Calculated properties

crystal & space group & method & remark & result \\
\hline
Ti2VS2Se4 & P3m1 & LDA & doubtful: it includes the strain energy of another functional's geometry & E_f -0.97 eV/atom \\
monoclinic Ni₂ZnSi₂ & C2/m & PBEsol & - & bulk modulus B_0 141 GPa \\
monoclinic SnGeS₃ & P2₁/c & rev-vdW-DF2 & - & E_f -0.50 eV/atom \\
rhombohedral As₂S₂Te & R3m & rev-vdW-DF2 & - & E_f -0.15 eV/atom \\